Calculated properties

Formula & Space group & System & Functional & Result \\
\hline
Nb2CN & No. 123 & +1% biaxial strain in the (001) plane, other dimensions held & DFT-r2SCAN & average nearest-neighbor distance 2.222 Å; shortest bond length from C to its first coordination sphere 2.222 Å; longest center-to-vertex distance in the C coordination polyhedron 2.246 Å \\
HfSnTe3S & Pm & +4.5% shear strain between [010] and [100] & r²SCAN+D3(BJ) & average nearest-neighbor distance 2.716 Å; shortest bond length from Sn to its first coordination sphere 2.812 Å; longest center-to-vertex distance in the Sn coordination polyhedron 3.321 Å \\
BiSrO2I & No. 63 & -1.5% uniaxial strain along [100], other dimensions held & DFT-PBEsol & average nearest-neighbor distance 2.522 Å; shortest bond length from Sr to its first coordination sphere 2.454 Å; longest center-to-vertex distance in the Sr coordination polyhedron 2.454 Å \\
tin niobium sulfide (SnNb2S6) & - & nanosheet & DFT-PBEsol & average nearest-neighbor distance 2.492 Å; z_max − z_min of the atomic positions 3.844 Å; a-axis lattice constant 3.191 Å; b 19.99 Å; mean bond length between the Sn site and its 4 nearest neighbours 2.726 Å \\
Ni2Al intermetallic & No. 164 & +4.5% uniaxial strain along [11-20], other dimensions held & DFT-r2SCAN & average nearest-neighbor distance 2.410 Å; shortest bond length from Ni to its first coordination sphere 2.387 Å; longest center-to-vertex distance in the Ni coordination polyhedron 2.998 Å \\
Rb3Bi intermetallic & No. 194 & on the lattice of Cs3Bi & DFT-r2SCAN & average nearest-neighbor distance 3.825 Å; mean bond length between the Rb site and its 12 nearest neighbours 4.320 Å \\
gallium oxide (Ga2O3) & No. 160 & on the lattice of Al2O3 & DFT-PBEsol & average nearest-neighbor distance 1.869 Å; d_avg (Ga site to first-shell neighbours) 1.909 Å \\
lanthanum titanium tantalum oxide (LaTi2TaO8) & No. 119 & on the lattice of LaSi2TaO8 & DFT-PBEsol & average nearest-neighbor distance 1.825 Å; mean bond length between the Ti site and its 4 nearest neighbours 1.764 Å \\